Crystal, System, Method, Remark, Result
triclinic magnesium pyrovanadate, "substitutional Eu impurity at the Mg site, 2i site at (0.07, 0.29, 0.58), under the growth conditions most favorable for the defect", r²SCAN with HSE06 band edges, -, formation energy with Fermi level at valence band top (charge +2) -2.51 eV; formation energy with Fermi level at valence band top (charge +1) -2.04 eV; formation energy with Fermi level at valence band top (charge 0) 0.74 eV
D019 Co₃Pt, isolated Al solute atom, r²SCAN, it replaces Co; with a chemical potential of -0.1 eV for the replaced atom, heat of solution from its element -1.10 eV